At the HSEsol level, Au substituting for Cd (site 1 of 2) in CdZnS₂ (space group P3m1) (with 25% gold) (remark: doubtful) shows a M_tot per cell of 0.002 μ_B and a maximum spin magnetic moment on a single atom of 0.001 μ_B. At the GGA-PBEsol level, the (11-20) surface of RbSbF6 (space group R-3) (15.5 Å film) shows a VBM depth below vacuum of 9.69 eV.